Computed values

Calculations on the (107) Gd3Pd4Si4 surface [Immm, no. 71] with r²SCAN+rVV10 yield a surface energy σ of 1.5 J/m^2.